Computed values

When Cl2 Hg2 O2 Sr1 [P21/c] (300 K) is calculated with DFT-r2SCAN, the median mean free path of heat carriers is 23 nm, the median group velocity of heat-carrying phonons is 1.5 km s⁻¹ and the median lifetime of the phonons responsible for heat conduction is 14 ps.
We ran DFT-r2SCAN on NaPrO2 [I41/amd] (at 300 K) and found that its median mean free path of heat carriers is 54 nm, its median group velocity of heat-carrying phonons is 2.8 km s⁻¹ and its median lifetime of the phonons responsible for heat conduction is 14 ps.